Calculated properties

[r²SCAN] BiLiSe2 (#166): magnetic moment = 0.0 μ_B/atom